Rh12InSb10Se13(10-11) surface (P3) | RPBE | adsorption energy of H by RPBE -0.23 eV